First-principles data

Within DFT-r2SCAN, In on Zr's site in monoclinic ZrO2 in P21/c is found to have a distance between In and its nearest neighbor O in the +1 charge state of 2.09 Å and a distance of the In atom from the lattice site, charge +1 of 0.20 Å.